r²SCAN gives MgNi₃Sn₃ (No. 148) a ⟨ε2^inter⟩ (800–2500 nm) of 16. HSE gives Cs₂CrCl₂F₄ (No. 139) a calculated lowest direct bandgap of 2.45 eV.